DFT results

An unsupported (11-20) film with a thickness of 1.13 nm, made of molybdenum monophosphide in P-6m2 (7 atomic planes, ordered array of 5.6 N adatoms per nm² on the upper surface) was studied in r2SCAN (remark: magnetic here, unlike the bulk, perhaps spuriously), where its adsorbate height h_N measured from the film's topmost atom equals 0.44 Å, its shortest N(ads)–P interatomic distance equals 1.75 Å and its shortest N(ads)–Mo interatomic distance equals 1.99 Å.